Calculated properties

r-TiAl2 by OFR2 -> enthalpy of formation -0.45 eV/atom
tetragonal SrTa2O6 (I4/mmm, tetragonal) by hybrid DFT (HSE06) -> enthalpy of formation -3.08 eV/atom
hexagonal Ca3SiO (P63/mmc, hexagonal) by hybrid DFT (HSE06) -> enthalpy of formation -1.45 eV/atom
tetragonal Li2TlCa4InO8 (P4mm, tetragonal) by r²SCAN+rVV10 -> enthalpy of formation -2.38 eV/atom
tetragonal NiB (I41/amd, tetragonal) by DFT (r2SCAN) -> enthalpy of formation -0.23 eV/atom [observed: NiB (orthorhombic, Cmcm): formation enthalpy = -46.4 kJ/mol (298 K)]
Y11ThTa3TcO28 (P2) by DFT (r2SCAN) -> enthalpy of formation -3.63 eV/atom
rhombohedral Ba7Zn2In4Sn6Br2 (R-3m, rhombohedral) by r²SCAN+rVV10 -> enthalpy of formation -0.93 eV/atom
hexagonal Pd2Ta5Mo2N6 (P63/mmc, hexagonal) by r²SCAN+rVV10 -> enthalpy of formation -1.03 eV/atom
A15 Nb3Sb by DFT (r2SCAN) -> enthalpy of formation -0.36 eV/atom
cubic MgTi6TaN8 (Fm-3m, cubic) by revTPSS -> enthalpy of formation -1.65 eV/atom
cubic Ba2PbTiO6 (Fm-3m, cubic) by r²SCAN+rVV10 -> enthalpy of formation -2.74 eV/atom
CuInSe2 (Pbam) by r²SCAN+rVV10 -> enthalpy of formation -0.52 eV/atom [observed: CuInSe2 (I-42d): formation enthalpy = -200 kJ/mol]
hexagonal Na3PtAg2Sn3 (P-62m, hexagonal) by DFT (r2SCAN) -> enthalpy of formation -0.28 eV/atom
monoclinic GaAl2Te3 (C2/m, monoclinic) by r²SCAN+rVV10 -> enthalpy of formation -0.44 eV/atom
K2S (P-6) by r²SCAN+rVV10 -> enthalpy of formation -1.22 eV/atom [observed: K2S (Fm-3m): formation enthalpy = -380.7 kJ/mol (298 K)]
TlPr23As8O48 (P1) by DFT (r2SCAN) -> enthalpy of formation -2.97 eV/atom
monoclinic Mg8Co3Mn3O16 (C2/m, monoclinic) by r²SCAN+U -> enthalpy of formation -2.40 eV/atom
Ba2Pt(OH)2S2 (C2/m) by DFT (r2SCAN) -> enthalpy of formation -1.70 eV/atom
K2PtTe2 (Immm) by DFT (r2SCAN) -> enthalpy of formation -0.96 eV/atom
cubic Pd2TaGa (Fm-3m, cubic) by DFT (r2SCAN) -> enthalpy of formation -0.36 eV/atom
orthorhombic MgBeS2 (Pna21, orthorhombic) by DFT (r2SCAN) -> enthalpy of formation -1.40 eV/atom
tetragonal Ba2YO3F (P4/nmm, tetragonal) by DFT (r2SCAN) -> enthalpy of formation -3.47 eV/atom
orthorhombic HfO2 (Pnma, orthorhombic) by DFT (r2SCAN) -> enthalpy of formation -3.67 eV/atom [observed: HfO2 (phase not stated): formation enthalpy = -271 kcal/mol, or -3.92 eV/atom (298 K)]
beta-MoB (Cmcm) by DFT (r2SCAN) -> enthalpy of formation -0.51 eV/atom [observed: MoB (phase not stated): formation enthalpy = -21 kcal/mol (298 K)]
orthorhombic ZnZr4N5 (Pmm2, orthorhombic) by r²SCAN-L -> enthalpy of formation -1.41 eV/atom
rhombohedral Sr6MgHf(BO3)6 (R-3, rhombohedral) by hybrid DFT (HSE06) -> enthalpy of formation -2.98 eV/atom
Li2Ni31O32 (Cmmm) by r²SCAN+U -> enthalpy of formation -1.24 eV/atom
CaRhSn (Pnma) by DFT (r2SCAN) -> enthalpy of formation -0.75 eV/atom
cubic Ti4Co7Ge4 (Fd-3m, cubic) by DFT (r2SCAN) -> enthalpy of formation -0.48 eV/atom
Ti3Au4C2 (P-3m1) by DFT (r2SCAN) -> enthalpy of formation -0.61 eV/atom
orthorhombic BeGeAs2 (Pca21, orthorhombic) by hybrid DFT (HSE06) -> enthalpy of formation -0.24 eV/atom
KLa3Hf4Sb2Te2O24 (P-3) by DFT (r2SCAN) -> enthalpy of formation -2.71 eV/atom